Mn2B (space group Fddd), +3.6% shear strain between [001] and [100] | GGA-PBEsol | calculated band gap E$_g$: 0.00 eV; vs experimental value: unstrained Mn2B (phase not stated): band gap = 0 eV (a metal, no gap)
In$_2$MnZnF$_6$ (space group No. 225), -2% uniaxial strain along [110] | GGA-PBEsol | calculated band gap E$_g$: 1.44 eV
HfRuGa$_2$ (space group No. 63) | HSE06 hybrid DFT | calculated band gap E$_g$: 0.00 eV
Mg$_2$Y$_2$Rh$_4$SnSi$_3$ (space group No. 2), P-1 order with 42% unlike pairs | rev-vdW-DF2 | calculated band gap E$_g$: 0.00 eV
Ca$_2$Co$_3$Zn (space group No. 166), on the lattice of Ca2Rh3Zn | MS0 | calculated band gap E$_g$: 0.00 eV
HfSiO$_4$ (space group No. 216), +1.2% uniaxial strain along [110] | DD-RSH-CAM | calculated band gap E$_g$: 9.49 eV; vs experimental value: unstrained HfSiO4 (amorphous): band gap = 6.0 eV
HfNbS$_4$ (space group No. 164) | HISS | calculated band gap E$_g$: 0.00 eV
ordered Cs$_{0.75}$Na$_{0.25}$Te (space group No. 71) | B1WC | calculated band gap E$_g$: 1.18 eV
Ca$_2$ZrTiO$_6$ (space group No. 123) | evGW0@r2SCAN | calculated band gap E$_g$: 4.09 eV
LaErLi$_2$Si$_2$ (space group No. 164) | HISS | calculated band gap E$_g$: 0.00 eV
Mg4CdSnS6 (space group P2/m) | TASK | calculated band gap E$_g$: 1.62 eV
C12H10Br2ZnN2O4 (space group P-1) | evGW0@r2SCAN | calculated band gap E$_g$: 4.89 eV
Mg$_2$N (space group No. 166) | rVV10 | calculated band gap E$_g$: 0.00 eV
MgPbP2 (space group I-42d), +0.8% uniaxial strain along [001] | GAM | calculated band gap E$_g$: 0.66 eV
VCrCo6 (space group P-6m2) | HSE06 hybrid DFT | calculated band gap E$_g$: 0.00 eV
Sc$_2$Al$_3$BN$_6$ (space group No. 146), on the lattice of Ga2Al3BN6 | HSE12s | calculated band gap E$_g$: 4.89 eV